transition-state theory on optB88-vdW//r²SCAN+rVV10 (no better than guessing on published processes) predicts that the initial uptake of bis(diethylamino)silane after the inhibitor aniline (100 Pa; a layer with a one-molecule gap in each cell wherever it stays) on bare W(110) versus amorphous Si3N4 with 4.3 NH2 and 4.3 NH per nm² (precursor partial pressure 10 Pa) (remark: r2SCAN+rVV10 missed its lab check on sticking probabilities; first steps on ideal surfaces, not a film's selectivity; one patch of a glass that a learned potential made; the slab has a lower form; this approach missed its lab check on selectivity; uptake on W(110) may be too high) has a lg of the substrate-to-substrate uptake rate ratio, W(110) divided by Si3N4, T = 150 °C of 11.4, a lg of the substrate-to-substrate uptake rate ratio, W(110) divided by Si3N4, T = 250 °C of 10.7 and a lg of the substrate-to-substrate uptake rate ratio, W(110) divided by Si3N4, T = 350 °C of 10.1.